First-principles data

KV(HPO3)2 (Cmc2_1, #36)
functional: r²SCAN+U
magnetic moment per atom: 0.17 μ_B/atom

AgCu2MnS4 (silver copper manganese sulfide) (I-42m, #121)
functional: DFT-r2SCAN
magnetic moment per atom: 0.25 μ_B/atom

elpasolite Cs2NaUCl6
functional: r²SCAN+U
magnetic moment per atom: 0.30 μ_B/atom

FeOSe (P2_1/c, #14)
functional: DFT-r2SCAN
magnetic moment per atom: 0.00 μ_B/atom

GaMoO3 (gallium molybdenum oxide) (C2/c, #15)
functional: r²SCAN+U
magnetic moment per atom: 0.00 μ_B/atom

LiReO3 (R3c)
functional: DFT-r2SCAN
magnetic moment per atom: 0.00 μ_B/atom

SrMoF7 (strontium molybdenum fluoride) (P2_1, #4)
functional: r²SCAN+U
magnetic moment per atom: 0.11 μ_B/atom

γ2-Cr5Al8
functional: DFT-r2SCAN
magnetic moment per atom: 0.14 μ_B/atom

KFe2As2 (potassium iron arsenide) (I4/mmm, #139)
functional: DFT-r2SCAN
magnetic moment per atom: 0.00 μ_B/atom

ZnCr5S8 (zinc chromium sulfide) (I-4m2, #119)
functional: DFT-r2SCAN
magnetic moment per atom: 1.14 μ_B/atom

D019 Mn3Ga (P63/mmc)
functional: DFT-r2SCAN
magnetic moment per atom: 0.96 μ_B/atom
observed: saturation moment per atom 0.015 μB (Ni3Sn type (D0_19), 0 K, from saturation magnetization)

Mg2MnTa2O8 (magnesium manganese tantalum oxide) (C2/c, #15)
functional: r²SCAN+U
magnetic moment per atom: 0.00 μ_B/atom

Sr2TaMoO6 (strontium tantalum molybdenum oxide) (I4/m, #87)
functional: r²SCAN+U
magnetic moment per atom: 0.00 μ_B/atom

NiV2Te2O10 (P-1, #2)
functional: r²SCAN+U
magnetic moment per atom: 0.00 μ_B/atom

V4SiTe4S4 (F-43m)
functional: DFT-r2SCAN
magnetic moment per atom: 0.00 μ_B/atom

TiVO3 (titanium vanadium oxide) (R-3, #148)
functional: r²SCAN+U
magnetic moment per atom: 0.00 μ_B/atom

MnTi2S6 (manganese titanium sulfide) (P-3m1, #164)
functional: r²SCAN+rVV10
magnetic moment per atom: 0.33 μ_B/atom

MnMoN2 (Pbcm)
functional: DFT-r2SCAN
magnetic moment per atom: 0.00 μ_B/atom

Ag2FeGeSe4 (Pmn2_1, #31)
functional: DFT-r2SCAN
magnetic moment per atom: 0.00 μ_B/atom

EuCu4P3 (europium copper phosphide) (P4/mmm, #123)
functional: DFT-r2SCAN
magnetic moment per atom: 0.83 μ_B/atom

CrBAsO (Pmc2_1, #26)
functional: DFT-r2SCAN
magnetic moment per atom: 0.00 μ_B/atom

AgS2O7 (P-1, #2)
functional: DFT-r2SCAN
magnetic moment per atom: 0.00 μ_B/atom

Mn3O4 (I41/amd)
functional: r²SCAN+U
magnetic moment per atom: 0.00 μ_B/atom
observed: saturation moment per atom 0.264 μB (body-centred tetragonal, 0 K)

C15 TaCo2 (Fd-3m, #227)
functional: DFT-r2SCAN
magnetic moment per atom: 1.04 μ_B/atom

Na3Mn2SbO6 (C2/m, #12)
functional: r²SCAN+U
magnetic moment per atom: 0.00 μ_B/atom

Ti15VO24 (titanium vanadium oxide) (P1, #1)
functional: r²SCAN+U
magnetic moment per atom: 0.00 μ_B/atom

Bi12NiO20 (bismuth nickel oxide) (C2, #5)
functional: r²SCAN+U
magnetic moment per atom: 0.12 μ_B/atom

LuCu2O4 (lutetium copper oxide) (I4_1/a, #88)
functional: DFT-r2SCAN
magnetic moment per atom: 0.00 μ_B/atom

Sr3V2O6 (P-1)
functional: r²SCAN+U
magnetic moment per atom: 0.00 μ_B/atom

Ag2Cr3SbS8 (R-3m, #166)
functional: DFT-r2SCAN
magnetic moment per atom: 0.00 μ_B/atom

Sr4NbVO8 (strontium niobium vanadium oxide) (Cmmm, #65)
functional: r²SCAN+U
magnetic moment per atom: 0.00 μ_B/atom

MgMo2O4 (magnesium molybdenum oxide) (Fd-3m, #227)
functional: r²SCAN+U
magnetic moment per atom: 0.00 μ_B/atom